Simulation summary

Within PET-MAD-S 1.6 (machine-learned potential), Ir2GaSb in #187 (+4.5% shear deformation between [11-20] and [1-100]) is found to have an energy relative to the unstrained cell of 2.123 meV/atom and a shear stress of 0.892 GPa. Sb2O3 in Fd-3m (+1% biaxial strain in the (001) plane) was studied in rev-vdW-DF2, where its mean electron effective mass equals 0.57 electron masses.